Computed values

Pt3Al (space group P4/mbm), Sb substituting for Al, 1 in 8
functional: r2SCAN meta-GGA
substitution energy: 2.21 eV

K2ZnSi2O6 (space group C2221), P substituting for O (site 4 of 4), 1 in 24
functional: DFT (PBEsol)
substitution energy: 5.75 eV

L12 TaCo3 (space group Pm-3m), Li substituting for Co, 1 in 24
functional: SOGGA11
substitution energy: 0.63 eV

LaCoC2 (space group Cc), Ni substituting for Co, 1 in 8
functional: AM05
remark: doubtful: it includes the strain energy of another functional's geometry
substitution energy: 0.02 eV

LiNbO3-type ZnTiO3, cadmium-on-zinc substitution, 1 in 8
functional: DFT (PBEsol)
substitution energy: 0.90 eV

ordered Na0.5Li0.5BeP (space group P-3m1, #164), gallium-on-beryllium substitution, 1 in 8
functional: r2SCAN meta-GGA
substitution energy: 1.38 eV

TiCoAl (space group P63/mmc, #194), gallium-on-aluminum substitution (site 1 of 2), 1 in 12
functional: HSE06 hybrid DFT
substitution energy: 0.14 eV

Ag2Cu3Al8 (space group Cmmm, #65), zinc-on-silver substitution, 1 in 4
functional: vdW-DF-C09
remark: doubtful: it includes the strain energy of another functional's geometry
substitution energy: 0.32 eV

B2 TiRu, sodium-on-titanium substitution, 1 in 16
functional: DFT (PBEsol)
substitution energy: 3.84 eV

Na2CdSnCl6 (space group R3, #146), iodine-on-chlorine substitution (site 1 of 2), 1 in 24
functional: r²SCAN+D3(BJ)-ATM
remark: doubtful: it includes the strain energy of another functional's geometry
substitution energy: 0.92 eV

Zn2Al7 (space group P-31m, #162), nickel-on-zinc substitution, 1 in 6
functional: rev-vdW-DF2
remark: doubtful: it includes the strain energy of another functional's geometry
substitution energy: -0.87 eV

Ti3RuCoCu (space group P4mm, #99), tungsten-on-titanium substitution (next to 4 Co, 4 Ru and 6 Ti), 1 in 12
functional: DFT-LDA
remark: doubtful: it includes the strain energy of another functional's geometry
substitution energy: 1.61 eV

Ba2ScAsO6 (space group Fm-3m, #225), germanium-on-arsenic substitution, 1 in 4
functional: SCAN+rVV10
remark: doubtful: it includes the strain energy of another functional's geometry
substitution energy: 0.42 eV

2H-ScCuO2 (space group P63/mmc), La substituting for Sc, 1 in 8
functional: PET-OMAD-S (machine-learned potential)
substitution energy: 3.21 eV

Ni3Ge2 (space group P2/c, #13), arsenic-on-germanium substitution (6-fold site), 1 in 12
functional: MS-PBEl
remark: doubtful: it includes the strain energy of another functional's geometry
substitution energy: 0.33 eV

Hf2Mn3Ga (space group P63/mmc, #194), aluminum-on-gallium substitution, 1 in 6
functional: mBEEF
remark: doubtful: it includes the strain energy of another functional's geometry
substitution energy: 0.19 eV

α-As2Te3, zirconium-on-tellurium substitution (site 1 of 3), 1 in 18
functional: HSE06 hybrid DFT
remark: doubtful: it includes the strain energy of another functional's geometry
substitution energy: -0.02 eV

ordered Sn1.5Si2.5GeC3 (space group P1, #1), aluminum-on-silicon substitution (site 5 of 5), 1 in 10
functional: PET-MAD-S 1.6 (machine-learned potential)
substitution energy: -0.55 eV

Ta2NiAl3 (space group R-3m, #166), lead-on-aluminum substitution, 1 in 12
functional: HSE06 hybrid DFT
substitution energy: 2.58 eV

LaCrO3 (space group R-3c, #167), barium-on-lanthanum substitution, 1 in 8
functional: DFT (PBEsol)
substitution energy: 1.99 eV

Na5InS4 (space group P21/m, #11), tin-on-indium substitution, 1 in 4
functional: DFT (PBEsol)
substitution energy: 1.15 eV

GeSiC (space group I-4m2), P substituting for Si, 1 in 10
functional: DFT-LDA
remark: doubtful: it includes the strain energy of another functional's geometry
substitution energy: 0.89 eV

NiTiO3 (space group R3c, #161), nitrogen-on-oxygen substitution, 1 in 24
functional: DFT (PBEsol)
remark: not the ground state
substitution energy: 3.45 eV

BaCaCdAs2 (space group Cmc21, #36), potassium-on-barium substitution, 1 in 6
functional: HSE06 hybrid DFT
substitution energy: 2.24 eV